SevenNet-0 (machine-learned potential) run on tetragonal BaCu2GaS4 (I-42m, #121) finished: cell volume per atom = 21.8 Å^3/atom
LDA (VWN) run on bcc Fe (Im-3m), +3% biaxial strain in the (110) plane finished: net spin moment = 2.13 μ_B/atom [experiment: unstrained Fe (bcc, Im-3m): saturation moment per atom = 2.2 μB]